{"formula": "AgHfPdSn", "sg": "#216", "xc": "MS-PBEl", "D(E) averaged from about 0.2 eV below to about 0.2 eV above E_F [states/eV per atom]": 0.347, "average Fermi velocity [10⁵ m/s]": 7.015}
{"formula": "N3TaZn2", "sg": "#36", "xc": "GAM", "relative permittivity ε_r (electronic contribution, averaged over directions)": 6.368, "polarization-averaged long-wavelength refractive index": 2.523}